Q: What does ωB97X-D3(BJ) give for the gas-phase ligand exchange Rh(CH2CHCHCH2)Cp + Al(CH3)3 → Rh(CH2CHCHCH2)(CH3) + Al(CH3)2Cp?
A: The Rh-C distance (new bond in the first product) is 2.02 Å, the Rh-C Mayer bond order (new bond in the first product) is 0.94, the Hirshfeld charge on the Rh in the first product is 0.32 e, the Al-C distance (new bond in the second product) is 2.26 Å, the Al-C Mayer bond order (new bond in the second product) is 1.88 and the Hirshfeld charge on the Al in the second product is 0.50 e.

Task: estimate the ωB97X-D3(BJ) result for the bimolecular gas-phase exchange Rh(CH2CHCH2)3 + Al(CH3)3 → Rh(CH2CHCH2)2(CH3) + Al(CH2CHCH2)(CH3)2.
Answer: Rh-C distance (reacting bond in the first reactant) 2.13 Å, Rh-C Mayer bond order (reacting bond in the first reactant) 1.77, Hirshfeld charge on the Rh in the first reactant 0.39 e, Al-C distance (reacting bond in the second reactant) 1.96 Å, Al-C Mayer bond order (reacting bond in the second reactant) 1.05 and Hirshfeld charge on the Al in the second reactant 0.59 e

Q: What does ωB97X-D3(BJ) give for the reactant complex of the gas-phase ligand exchange Rh(MeCp)(chd) + AlH3 → RhH(chd) + AlH2(MeCp) (singlet; chd: 1,3-cyclohexadiene)?
A: The Rh-C distance (bond that the reaction breaks) is 2.20 Å, the Rh-C Mayer bond order (bond that the reaction breaks) is 1.91, the Al-H distance (bond that the reaction breaks) is 1.60 Å, the Al-H Mayer bond order (bond that the reaction breaks) is 0.93, the Rh-H distance (bond that the reaction forms) is 3.41 Å and the Rh-H Mayer bond order (bond that the reaction forms) is 0.03.

Task: estimate the ωB97X-D3(BJ) result for the gas-phase protolysis Rh(CH2CHCH2)3 + HCl → Rh(CH2CHCH2)2Cl + CH3CHCH2.
Answer: Rh-C distance (reacting bond in the first reactant) 2.13 Å, Rh-C Mayer bond order (reacting bond in the first reactant) 1.77, Hirshfeld charge on the Rh in the first reactant 0.39 e, H-Cl distance (reacting bond in the second reactant) 1.28 Å and H-Cl Mayer bond order (reacting bond in the second reactant) 0.99

Q: What does ωB97X-D3(BJ) give for the gas-phase protolysis Rh(cod)Cp + N2H4 → Rh(NH2NH)(cod) + CpH (cod: 1,5-cyclooctadiene)?
A: The Rh-C distance (reacting bond in the first reactant) is 2.22 Å, the Rh-C Mayer bond order (reacting bond in the first reactant) is 1.81, the Hirshfeld charge on the Rh in the first reactant is 0.35 e, the H-N distance (reacting bond in the second reactant) is 1.02 Å and the H-N Mayer bond order (reacting bond in the second reactant) is 0.99.

Task: estimate the ωB97X-D3(BJ) result for the bimolecular gas-phase exchange Rh(CH2CHCH2)3 + BH3 → RhH(CH2CHCH2)2 + BH2CH2CHCH2.
Answer: Rh-C distance (reacting bond in the first reactant) 2.13 Å, Rh-C Mayer bond order (reacting bond in the first reactant) 1.77, Hirshfeld charge on the Rh in the first reactant 0.39 e, B-H distance (reacting bond in the second reactant) 1.20 Å, B-H Mayer bond order (reacting bond in the second reactant) 0.98 and Hirshfeld charge on the B in the second reactant 0.18 e

Q: What does ωB97X-D3(BJ) give for the saddle point for the gas-phase Rh(CH2CHCH2)(CO)2 + Si2H6 → Rh(SiH3)(CO)2 + SiH3CH2CHCH2 silylation reaction (singlet path, step 2 of 2)?
A: The Rh-C distance (bond that the reaction breaks) is 2.20 Å, the Rh-C Mayer bond order (bond that the reaction breaks) is 1.28, the Si-Si distance (bond that the reaction breaks) is 3.19 Å, the Si-Si Mayer bond order (bond that the reaction breaks) is 0.06, the Rh-Si distance (bond that the reaction forms) is 2.36 Å and the Rh-Si Mayer bond order (bond that the reaction forms) is 0.77.

Task: estimate the ωB97X-D3(BJ) result for the reactant complex of the gas-phase protolysis Rh(C2H4)2Cp + HCl → Rh(C2H4)2Cl + CpH (singlet).
Answer: Rh-C distance (bond that the reaction breaks) 2.21 Å, Rh-C Mayer bond order (bond that the reaction breaks) 1.91, H-Cl distance (bond that the reaction breaks) 1.30 Å, H-Cl Mayer bond order (bond that the reaction breaks) 0.89, Rh-Cl distance (bond that the reaction forms) 3.77 Å and Rh-Cl Mayer bond order (bond that the reaction forms) 0.05

Task: estimate the ωB97X-D3(BJ) result for the activated complex through which Rh(CH2CHCH2)3 and BCl3 exchange ligands in the gas phase to form Rh(CH2CHCH2)2Cl and BCl2CH2CHCH2 (singlet path, step 1 of 2).
Answer: Rh-C distance (bond that the reaction breaks) 2.20 Å, Rh-C Mayer bond order (bond that the reaction breaks) 1.08, B-Cl distance (bond that the reaction breaks) 1.90 Å, B-Cl Mayer bond order (bond that the reaction breaks) 0.99, Rh-Cl distance (bond that the reaction forms) 3.58 Å and Rh-Cl Mayer bond order (bond that the reaction forms) 0.08

Task: estimate the ωB97X-D3(BJ) result for the reaction Rh(CH2CHCH2)(CO)2(g) + Si2H6(g) → Rh(SiH3)(CO)2(g) + SiH3CH2CHCH2(g).
Answer: Rh-C distance (reacting bond in the first reactant) 2.17 Å, Rh-C Mayer bond order (reacting bond in the first reactant) 1.51, Hirshfeld charge on the Rh in the first reactant 0.16 e, Si-Si distance (reacting bond in the second reactant) 2.33 Å, Si-Si Mayer bond order (reacting bond in the second reactant) 0.95 and Hirshfeld charge on the Si at the reaction site in the second reactant 0.2 e

Task: estimate the ωB97X-D3(BJ) result for the transition state of the gas-phase ligand exchange Rh(CH2CHCH2)(CO)2 + Si2H6 → RhH(CO)2 + CH2CHCH2SiH2SiH3 (singlet path, step 1 of 2).
Answer: Rh-C distance (bond that the reaction breaks) 2.15 Å, Rh-C Mayer bond order (bond that the reaction breaks) 1.79, Si-H distance (bond that the reaction breaks) 1.63 Å, Si-H Mayer bond order (bond that the reaction breaks) 0.60, Rh-H distance (bond that the reaction forms) 1.74 Å and Rh-H Mayer bond order (bond that the reaction forms) 0.37

Task: estimate the ωB97X-D3(BJ) result for gaseous Rh(CO)(PH3)⁺ (singlet, cation of: carbonyl(phosphine)rhodium) (remark: a ground state's spin is unsure).
Answer: Rh-C distance 1.816 Å, Rh-P distance 2.197 Å and C-Rh-P angle 86 degrees

Task: estimate the ωB97X-D3(BJ) result for the transition state of the gas-phase silylation Rh(CH2CHCHCH2)Cp + SiH4 → Rh(CH2CHCHCH2)(SiH3) + CpH (singlet path).
Answer: Rh-C distance (breaking bond) 2.13 Å, Rh-C Mayer bond order (breaking bond) 1.04, H-Si distance (breaking bond) 2.26 Å, H-Si Mayer bond order (breaking bond) 0.14, Rh-Si distance (forming bond) 2.32 Å and Rh-Si Mayer bond order (forming bond) 0.84

Task: estimate the ωB97X-D3(BJ) result for the reactant complex of the gas-phase ligand exchange Rh(C2H4)2Cp + Al(CH3)3 → Rh(C2H4)2(CH3) + Al(CH3)2Cp (singlet).
Answer: Rh-C distance (bond that the reaction breaks) 2.19 Å, Rh-C Mayer bond order (bond that the reaction breaks) 2.10, Al-C distance (bond that the reaction breaks) 1.99 Å, Al-C Mayer bond order (bond that the reaction breaks) 1.07, Rh-C distance (bond that the reaction forms) 3.82 Å and Rh-C Mayer bond order (bond that the reaction forms) 0.00

Task: estimate the ωB97X-D3(BJ) result for the product complex of the gas-phase protolysis Rh(cod)Cp + CH3OH → Rh(CH3O)(cod) + CpH (singlet; cod: 1,5-cyclooctadiene).
Answer: Rh-C distance (bond that the reaction breaks) 2.37 Å, Rh-C Mayer bond order (bond that the reaction breaks) 0.69, H-O distance (bond that the reaction breaks) 4.54 Å, H-O Mayer bond order (bond that the reaction breaks) 0.00, Rh-O distance (bond that the reaction forms) 1.97 Å and Rh-O Mayer bond order (bond that the reaction forms) 0.59

Q: What does ωB97X-D3(BJ) give for the bimolecular gas-phase exchange Rh(CH2CHCH2)3 + AlCl3 → Rh(CH2CHCH2)2Cl + Al(CH2CHCH2)Cl2?
A: The Rh-C distance (reacting bond in the first reactant) is 2.13 Å, the Rh-C Mayer bond order (reacting bond in the first reactant) is 1.77, the Hirshfeld charge on the Rh in the first reactant is 0.39 e, the Al-Cl distance (reacting bond in the second reactant) is 2.07 Å, the Al-Cl Mayer bond order (reacting bond in the second reactant) is 1.27 and the Hirshfeld charge on the Al in the second reactant is 0.54 e.

Q: What does ωB97X-D3(BJ) give for the transition state of the gas-phase ligand exchange Rh(C2H4)2Cp + Al(CH3)3 → Rh(C2H4)2(CH3) + Al(CH3)2Cp (singlet path, step 1 of 2)?
A: The Rh-C distance (bond that the reaction breaks) is 2.22 Å, the Rh-C Mayer bond order (bond that the reaction breaks) is 1.14, the Al-C distance (bond that the reaction breaks) is 1.99 Å, the Al-C Mayer bond order (bond that the reaction breaks) is 0.94, the Rh-C distance (bond that the reaction forms) is 2.88 Å and the Rh-C Mayer bond order (bond that the reaction forms) is 0.13.

Q: What does ωB97X-D3(BJ) give for the transition state of the gas-phase ligand exchange Rh(CH2CHCH2)3 + SiH3N(CH3)2 → Rh(CH2CHCH2)2(N(CH3)2) + SiH3CH2CHCH2 (singlet path, step 2 of 2)?
A: The Rh-C distance (bond that the reaction breaks) is 3.25 Å, the Rh-C Mayer bond order (bond that the reaction breaks) is 0.05, the Si-N distance (bond that the reaction breaks) is 2.94 Å, the Si-N Mayer bond order (bond that the reaction breaks) is 0.08, the Rh-N distance (bond that the reaction forms) is 2.02 Å and the Rh-N Mayer bond order (bond that the reaction forms) is 0.55.

Q: What does ωB97X-D3(BJ) give for the gas-phase ligand exchange Rh(cod)Cp + Al(CH3)3 → Rh(CH3)(cod) + Al(CH3)2Cp (cod: 1,5-cyclooctadiene)?
A: The Rh-C distance (new bond in the first product) is 2.03 Å, the Rh-C Mayer bond order (new bond in the first product) is 0.95, the Hirshfeld charge on the Rh in the first product is 0.34 e, the Al-C distance (new bond in the second product) is 2.26 Å, the Al-C Mayer bond order (new bond in the second product) is 1.88 and the Hirshfeld charge on the Al in the second product is 0.50 e.

Q: What does ωB97X-D3(BJ) give for the transition state of the gas-phase protolysis Rh(CH2CHCHCH2)Cp + N2H4 → Rh(CH2CHCHCH2)(NH2NH) + CpH (singlet path)?
A: The Rh-C distance (breaking bond) is 2.50 Å, the Rh-C Mayer bond order (breaking bond) is 0.58, the H-N distance (breaking bond) is 1.37 Å, the H-N Mayer bond order (breaking bond) is 0.31, the Rh-N distance (forming bond) is 2.03 Å and the Rh-N Mayer bond order (forming bond) is 0.84.

Task: estimate the ωB97X-D3(BJ) result for the protonolysis reaction Rh(CH2CHCH2)3 + (CH3)2NNH2 → Rh(CH3N(CH3)NH)(CH2CHCH2)2 + CH3CHCH2 in the gas phase.
Answer: Rh-C distance (reacting bond in the first reactant) 2.13 Å, Rh-C Mayer bond order (reacting bond in the first reactant) 1.77, Hirshfeld charge on the Rh in the first reactant 0.39 e, H-N distance (reacting bond in the second reactant) 1.01 Å and H-N Mayer bond order (reacting bond in the second reactant) 0.99

Task: estimate the ωB97X-D3(BJ) result for the product complex of the gas-phase silylation Rh(EtCp)(CO)2 + SiH4 → Rh(SiH3)(CO)2 + EtCpH (singlet; EtCpH: 1-ethylcyclopentadiene).
Answer: Rh-C distance (bond that the reaction breaks) 2.14 Å, Rh-C Mayer bond order (bond that the reaction breaks) 2.15, H-Si distance (bond that the reaction breaks) 2.91 Å, H-Si Mayer bond order (bond that the reaction breaks) 0.00, Rh-Si distance (bond that the reaction forms) 2.39 Å and Rh-Si Mayer bond order (bond that the reaction forms) 0.81

Task: estimate the ωB97X-D3(BJ) result for gaseous Rh(CO)(PH3)⁻ (singlet, anion of: carbonyl(phosphine)rhodium).
Answer: Rh-C distance 1.813 Å, Rh-P distance 2.160 Å and C-Rh-P angle 124 degrees

Q: What does ωB97X-D3(BJ) give for the gas-phase ligand exchange Rh(CH2CHCH2)3 + SiH3N(CH3)2 → Rh(CH2CHCH2)2(N(CH3)2) + SiH3CH2CHCH2?
A: The Rh-C distance (reacting bond in the first reactant) is 2.13 Å, the Rh-C Mayer bond order (reacting bond in the first reactant) is 1.77, the Hirshfeld charge on the Rh in the first reactant is 0.39 e, the Si-N distance (reacting bond in the second reactant) is 1.72 Å, the Si-N Mayer bond order (reacting bond in the second reactant) is 1.11 and the Hirshfeld charge on the Si in the second reactant is 0.34 e.

Task: estimate the ωB97X-D3(BJ) result for gaseous Rh(CO)(NH3) (name: ammine(carbonyl)rhodium).
Answer: Rh-C distance 1.837 Å, Rh-N distance 2.184 Å and C-Rh-N angle 180 degrees

Q: What does ωB97X-D3(BJ) give for the protolysis transition state (Rh(CH2CHCH2)3 + (CH3)3CNH2 → Rh((CH3)3CNH)(CH2CHCH2)2 + CH3CHCH2, gas phase) (singlet path)?
A: The Rh-C distance (breaking bond) is 2.36 Å, the Rh-C Mayer bond order (breaking bond) is 0.65, the H-N distance (breaking bond) is 1.45 Å, the H-N Mayer bond order (breaking bond) is 0.28, the Rh-N distance (forming bond) is 2.11 Å and the Rh-N Mayer bond order (forming bond) is 0.50.

Task: estimate the ωB97X-D3(BJ) result for the activated complex through which Rh(CH2CHCH2)3 and BH3 exchange ligands in the gas phase to form RhH(CH2CHCH2)2 and BH2CH2CHCH2 (singlet path, step 2 of 2).
Answer: Rh-C distance (bond that the reaction breaks) 2.24 Å, Rh-C Mayer bond order (bond that the reaction breaks) 0.99, B-H distance (bond that the reaction breaks) 3.40 Å, B-H Mayer bond order (bond that the reaction breaks) 0.00, Rh-H distance (bond that the reaction forms) 1.57 Å and Rh-H Mayer bond order (bond that the reaction forms) 0.78

Task: estimate the ωB97X-D3(BJ) result for the gas-phase protolysis Rh(cod)Cp + CH3OH → Rh(CH3O)(cod) + CpH (cod: 1,5-cyclooctadiene).
Answer: Rh-C distance (reacting bond in the first reactant) 2.22 Å, Rh-C Mayer bond order (reacting bond in the first reactant) 1.81, Hirshfeld charge on the Rh in the first reactant 0.35 e, H-O distance (reacting bond in the second reactant) 0.96 Å and H-O Mayer bond order (reacting bond in the second reactant) 0.98

Task: estimate the ωB97X-D3(BJ) result for the transition state of the gas-phase silylation Rh(C2H4)2Cp + SiH4 → Rh(C2H4)2(SiH3) + CpH (singlet path, step 1 of 2).
Answer: Rh-C distance (bond that the reaction breaks) 2.26 Å, Rh-C Mayer bond order (bond that the reaction breaks) 1.41, H-Si distance (bond that the reaction breaks) 1.51 Å, H-Si Mayer bond order (bond that the reaction breaks) 0.81, Rh-Si distance (bond that the reaction forms) 2.85 Å and Rh-Si Mayer bond order (bond that the reaction forms) 0.23

Q: What does ωB97X-D3(BJ) give for the bimolecular gas-phase exchange Rh(CH2CHCH2)(CO)2 + Zn(C2H5)2 → Rh(C2H5)(CO)2 + Zn(CH2CHCH2)(C2H5)?
A: The Rh-C distance (reacting bond in the first reactant) is 2.17 Å, the Rh-C Mayer bond order (reacting bond in the first reactant) is 1.51, the Hirshfeld charge on the Rh in the first reactant is 0.16 e, the Zn-C distance (reacting bond in the second reactant) is 1.96 Å, the Zn-C Mayer bond order (reacting bond in the second reactant) is 0.97 and the Hirshfeld charge on the Zn in the second reactant is 0.48 e.

Task: estimate the ωB97X-D3(BJ) result for the transition state of the gas-phase ligand exchange Rh(CH2CHCHCH2)Cp + AlH3 → RhH(CH2CHCHCH2) + AlH2Cp (singlet path, step 1 of 2).
Answer: Rh-C distance (bond that the reaction breaks) 2.17 Å, Rh-C Mayer bond order (bond that the reaction breaks) 1.36, Al-H distance (bond that the reaction breaks) 1.61 Å, Al-H Mayer bond order (bond that the reaction breaks) 0.79, Rh-H distance (bond that the reaction forms) 2.26 Å and Rh-H Mayer bond order (bond that the reaction forms) 0.15

Q: What does ωB97X-D3(BJ) give for the transition state of the gas-phase protolysis Rh(C2H4)2Cp + N2H4 → Rh(NH2NH)(C2H4)2 + CpH (singlet path)?
A: The Rh-C distance (breaking bond) is 2.42 Å, the Rh-C Mayer bond order (breaking bond) is 0.64, the H-N distance (breaking bond) is 1.54 Å, the H-N Mayer bond order (breaking bond) is 0.22, the Rh-N distance (forming bond) is 2.01 Å and the Rh-N Mayer bond order (forming bond) is 0.74.